{"formula": "Er3CsSe5", "sg": "Pnma", "xc": "HSEsol", "formation energy from the elements [eV atom⁻¹]": -2.10}
{"formula": "Y6TaO12", "sg": "R-3", "xc": "r2SCAN+rVV10", "formation energy from the elements [eV atom⁻¹]": -3.71}
{"formula": "Ti3La4O12(11-26) surface", "sg": "R-3", "xc": "r2SCAN", "surface formation energy [J/m²]": 1.14}
{"formula": "MnPd3O6", "sg": "P2/m", "xc": "r2SCAN+U", "formation energy from the elements [eV atom⁻¹]": -0.97}
{"formula": "SbTe3", "sg": "P4/mmm", "xc": "r2SCAN+rVV10", "computed bandgap [eV]": 0.00}
{"formula": "YTa3O9", "sg": "P21/m", "xc": "DD-r2SCANH with spin-orbit coupling", "computed bandgap [eV]": 5.58}
{"formula": "MnMg3Te4", "sg": "P-3m1", "xc": "r2SCAN+rVV10", "largest site-resolved magnetic moment [μ_B]": 4.47, "volume magnetization μ0M [T]": 0.00, "energy of the lowest non-ferromagnetic order relative to the ferromagnetic state [meV per magnetic atom]": -7}
{"formula": "TiBa4O6", "sg": "R-3c", "xc": "HSE06", "a-axis lattice thermal conductivity at 300 K (BTE, HSE06) [W/(m·K)]": 1.70, "phononic thermal conductivity κph parallel to the crystallographic b axis at 300 K from the BTE at the HSE06 level [W/(m·K)]": 1.70, "HSE06 lattice thermal conductivity κ_lat in the c direction at 300 K from the phonon Boltzmann equation [W/(m·K)]": 2.09, "κ-weighted median phonon MFP (HSE06, BTE, 300 K) [nm]": 12.7, "directionally averaged lattice thermal conductivity κL of the isotopically pure crystal at 300 K from the HSE06 phonon BTE [W/(m·K)]": 1.84, "four-phonon scattering fraction for heat-carrying phonons at 300 K (BTE, HSE06) [%]": 10.7}